Q: What does DFT-PBEsol give for the point defect Ga_{Pt} in PtCoSr3O6 in #167 (1 in 4)?
A: The M_tot per cell is 13 μB and the highest spin magnetic moment among all atomic sites is 2.590 μB.

Task: estimate the DFT-PBEsol result for the point defect Pb_{In} (site 3 of 4) in Al3In4P3As4 in #8 (1 in 12) (remark: doubtful).
Answer: M_tot per cell 0.230 μB and highest spin magnetic moment among all atomic sites 0.027 μB

Task: estimate the DFT-r2SCAN result for the point defect V_{F}⁰ in a sheet of YFBr2 (36-atom cell).
Answer: M_tot per cell 1 μB and highest spin magnetic moment among all atomic sites 0.077 μB

Task: estimate the r²SCAN+rVV10 result for the point defect Ge_{In} (site 1 of 2) in In2Sc3Y3N8 in #6 (1 in 4) (remark: doubtful: the moment doesn't fit the electron count, so bands are partly filled on this k-mesh).
Answer: M_tot per cell 0.875 μB and highest spin magnetic moment among all atomic sites 0.176 μB

Q: What does HSE12s give for the point defect Vac_{Se}⁰ (next to 1 Mo and 2 V) in VMo2WSe8 in #25 (24-atom cell)?
A: The M_tot per cell is 1.996 μB and the highest spin magnetic moment among all atomic sites is 1.897 μB.

Task: estimate the DFT-r2SCAN result for the point defect Ir_{In} in wurtzite InP (1 in 18) (remark: doubtful).
Answer: M_tot per cell 0.500 μB and highest spin magnetic moment among all atomic sites 0.168 μB

Task: estimate the WC result for Re substituting for Ag in AgInTe2 in I-42d (1 in 10) (remark: doubtful).
Answer: M_tot per cell 0.000 μB

Q: What does r²SCAN+D3(BJ)-ATM give for the point defect Ru_{Ge} in perovskite ZnGeO3 in #62 (1 in 8)?
A: The M_tot per cell is 2 μB and the highest spin magnetic moment among all atomic sites is 1.247 μB.

Task: estimate the DFT-PBEsol result for the point defect Ga_{Fe} in FeLi2Br4 in #65 (1 in 4).
Answer: M_tot per cell 11 μB and highest spin magnetic moment among all atomic sites 3.409 μB

Task: estimate the DFT-PBEsol result for the point defect Ga_{Ni} (site 2 of 2) in WNiO4 in #12 (1 in 4).
Answer: M_tot per cell 5 μB and highest spin magnetic moment among all atomic sites 1.417 μB

Q: What does DFT (LDA) give for Ru substituting for Ge in GeS2 in P42/nmc (1 in 8)?
A: The M_tot per cell is 0.000 μB and the highest spin magnetic moment among all atomic sites is 0.000 μB.

Q: What does DFT-r2SCAN give for the point defect Pt_{Al} (site 4 of 4) in kyanite (Al2SiO5) (1 in 8)?
A: The M_tot per cell is 1 μB and the highest spin magnetic moment among all atomic sites is 0.577 μB.

Task: estimate the DFT-PBEsol result for the point defect Sn_{As} in Cd3AsI3 in #6 (1 in 4) (remark: doubtful).
Answer: M_tot per cell 0.332 μB and highest spin magnetic moment among all atomic sites 0.055 μB

Q: What does DFT-r2SCAN give for the point defect V_{Al}⁰ (site 2 of 2) in Al4Ga3As7 in #44 (28-atom cell) (remark: doubtful: the moment doesn't fit the electron count, so bands are partly filled on this k-mesh)?
A: The M_tot per cell is 1.147 μB and the highest spin magnetic moment among all atomic sites is 0.238 μB.

Task: estimate the DFT-PBEsol result for the point defect V_{Rb}⁰ in ordered K0.5Rb0.5UO3 in #225 (40-atom cell).
Answer: M_tot per cell 7 μB and highest spin magnetic moment among all atomic sites 0.742 μB

Q: What does r²SCAN+rVV10 give for Ni substituting for Cu in chalcopyrite CuInSe2 in I-42d (1 in 8)?
A: The M_tot per cell is 1.074 μB and the highest spin magnetic moment among all atomic sites is 0.822 μB.

Task: estimate the DFT (LDA) result for Ta substituting for Mg in karrooite (MgTi2O5) in Cmcm (1 in 6) (remark: doubtful).
Answer: M_tot per cell 0.049 μB and highest spin magnetic moment among all atomic sites 0.016 μB

Task: estimate the r²SCAN+D3(BJ) result for the point defect V_{Br}⁰ (site 1 of 2) in SnSrK2Br6 in #146 (30-atom cell).
Answer: M_tot per cell 1 μB and highest spin magnetic moment among all atomic sites 0.374 μB

Task: estimate the optPBE-vdW result for a neutral O interstitial in Ba2CuWO6 in I4/mmm (30-atom cell).
Answer: M_tot per cell 3.001 μB and highest spin magnetic moment among all atomic sites 0.715 μB

Q: What does DFT-PBEsol give for the point defect H_{i}⁰ in ZrCa6Se8 in #225 (30-atom cell) (remark: doubtful)?
A: The M_tot per cell is 0.444 μB and the highest spin magnetic moment among all atomic sites is 0.114 μB.

Task: estimate the HISS result for the point defect O_{i}⁰ in PtRuBaO6 in #149 (27-atom cell).
Answer: M_tot per cell 6 μB and highest spin magnetic moment among all atomic sites 1.857 μB

Q: What does BEEF-vdW give for the point defect Sb_{Pt} in L12 PtFe3 (1 in 8) (remark: doubtful)?
A: The M_tot per cell is 63.54 μB.

Q: What does DFT-PBEsol give for the point defect Te_{I} in γ-Ag3SI (1 in 9)?
A: The M_tot per cell is 0.967 μB and the highest spin magnetic moment among all atomic sites is 0.161 μB.

Q: What does DFT-r2SCAN give for the point defect Si_{O} in rock-salt SrO (1 in 16)?
A: The M_tot per cell is 1.996 μB and the highest spin magnetic moment among all atomic sites is 0.488 μB.